Crystal; Symmetry; Method; Mass density [g/cc]; Decomposition energy (negative if stable) [meV per atom]; E_coh per atom [eV/atom]
CsMoAsO₆; Ima2; DFT (r2SCAN); 5.38; 27; 4.75